Computed values

Calculations on LiAlTe2 (P3m1) with DFT-PBEsol yield a V/N of 26.0 Å3/atom.